HgZn4S2Se3 [R3m], -0.8% biaxial strain in the (10-10) plane
functional: DFT-PBEsol
E_strain: 1.078 meV atom⁻¹
⟨σ∥⟩ (tension positive): -0.888 GPa

C2H6Cd [P21/c]
functional: rVV10
electron effective mass: 0.76 m_e

IrCo₅ [P-62m]
functional: DFT-r2SCAN
ΔHf: -0.01 eV atom⁻¹

FeRhCu [P4/nmm], on the lattice of FeRhPd
functional: DFT-PBEsol
magnetization M: 0.93 Bohr magnetons per atom

Pb₃As₂O₈ [C2/m]
functional: r2SCAN+rVV10
remark: doubtful
harmonic mean of the directional hole effective masses: 1.832 m_e

ScAgSe₂ [P3m1]
functional: DFT-HSE06
ΔHf: -1.29 eV atom⁻¹

Ca2LaPt2PdGa3 [Amm2], at 6 GPa
functional: MACE-MPA-0 (machine-learned potential)
average volume per atom: 19.6 Å3/atom

TiFe₂Si [Fm-3m]
functional: DFT-r2SCAN
ΔHf: -0.51 eV atom⁻¹

Co₄NiCu₃ [R-3m], at 5 GPa
functional: DFT-PBEsol
average volume per atom: 10.6 Å3/atom

Ga₃As₂Sb [P-3m1], on the lattice of In3As2Sb
functional: DFT-r2SCAN
DOS within ~0.2 eV of EF: 0.494 states/eV per atom

hexagonal Laves phase Mn₂Co₃Ge [P6₃/mmc]
functional: DFT-r2SCAN
unit cell dimension a: 4.769 Å
unit cell dimension c: 7.793 Å
crystallographic density Dx: 7.773 g/cm³
mean nearest-neighbour distance: 2.468 Å
lab value: a = 4.803, c = 7.739 Å (λ1, MgZn2 type)

Al₃GaO₄ [C2], +2% biaxial strain in the (001) plane
functional: DFT-PBEsol
average volume per atom: 13.3 Å3/atom

PbMn2F6 [P-31m], no spin
functional: optB88-vdW
computed energy gap: 0.00 eV

HfCoSi [Pnma], -2.4% biaxial strain in the (001) plane
functional: DFT-r2SCAN
DOS within ~0.4 eV of EF: 0.643 states/eV per atom
E_strain: 17.42 meV atom⁻¹
⟨σ∥⟩ (tension positive): -8.306 GPa

Mo₄Al₃ [Fmmm]
functional: DFT-r2SCAN
DOS within ~0.2 eV of EF: 0.535 states/eV per atom

Mo₂O₂ICl₇ [P1], +1.5% biaxial strain in the (100) plane
functional: TPSSh
computed energy gap: 1.22 eV

InBiTe [Pnma]
functional: DFT-PBEsol
unit cell dimension a: 17.13 Å
cell length b: 4.459 Å
unit cell dimension c: 5.219 Å
crystallographic density Dx: 7.522 g/cm³
mean nearest-neighbour distance: 2.868 Å

Rb₂SnCl₄I₂ [I4/mmm]
functional: DFT-r2SCAN
average volume per atom: 34.7 Å3/atom

AlPd2Cu [P4/mmm]
functional: DFT (LDA)
computed energy gap: 0.00 eV

Sr₄As₂ClBr [P-1]
functional: PET-MAD-S 1.6+D3(BJ) (machine-learned potential)
bulk modulus K: 35 GPa

FeWO₄Cl [Pmmn], spins up-up-down-down
functional: DFT (LDA)
largest local magnetic moment (spin contribution): 3.857 Bohr magnetons
energy difference E − E(ferromagnetic start): -29.96 meV per Fe atom

YScCS [P63mc]
functional: DFT-HSE06
lowest Γ-point phonon frequency excluding acoustic modes (imaginary reported as negative): 81.39 1/cm

NiO [Fm-3m], no spin
functional: DFT-r2SCAN
DOS within ~0.4 eV of EF: 0.879 states/eV per atom

CoCuAgAl₃ [I4/mmm]
functional: DFT (LDA)
remark: doubtful: it includes the strain energy of another functional's geometry
ΔHf: -0.32 eV atom⁻¹

MoMnIrGe [F-43m], +1% uniaxial strain along [001]
functional: DFT-PBEsol
remark: doubtful
M_orb for the most magnetic atomic species: 0.056 Bohr magnetons
E_strain: 0.835 meV atom⁻¹
uniaxial tensile stress (negative in compression): 2.000 GPa

Lu₂Fe₂O₃Se₂ [I4/mmm], on the lattice of Pr2Fe2O3Se2
functional: DFT-PBEsol
computed energy gap: 0.00 eV

V3Fe2Pt [P3m1]
functional: MACE-MPA-0 (machine-learned potential)
average volume per atom: 13.4 Å3/atom

NbW7 [P4/mmm], at 12 GPa
functional: DFT (LDA)
computed energy gap: 0.00 eV

VRu₂MoN₄ [P-3m1]
functional: SevenNet-0 (machine-learned potential)
elastic constant C11: 415.6 GPa
elastic constant C12: 211.9 GPa
elastic constant C13: 178.9 GPa
elastic constant C33: 709.9 GPa
elastic constant C44: -88.89 GPa

PtAg₂Au₂ [Cm], on the lattice of PtCd2Ag2
functional: DFT-HSE06
computed energy gap: 0.00 eV

double perovskite Sr₂YSbO₆, at 8 GPa
functional: DFT (LDA)
computed energy gap: 4.28 eV

Y2Pt [Pnma], +1% biaxial strain in the (100) plane
functional: PET-MAD-S 1.6 (machine-learned potential)
E_strain: 1.684 meV atom⁻¹
⟨σ∥⟩ (tension positive): 1.077 GPa